Q: What does r2SCAN give for LiSc2VB4N2 [R-3m]?
A: The volume is 9.8 Å³/atom.

Q: What does r2SCAN+rVV10 give for TlPb6Bi3 [R-3m]?
A: The volume is 30.6 Å³/atom.

Task: estimate the r2SCAN+rVV10 result for Li7PbBi7ZnCl32 [P-4].
Answer: volume 23.6 Å³/atom

Task: estimate the r2SCAN result for RbKBi2O6 [P4/mmm].
Answer: volume 15.0 Å³/atom